diffusion of the pair of substitutional Ti and a vacancy on Ni sites along the Σ9 (221)[1-10] symmetric tilt grain boundary in CsCl-type NiAl | r²SCAN (remark: not checked against measurements) | point-defect segregation energy from bulk NiAl (negative if exothermic) -1.31 eV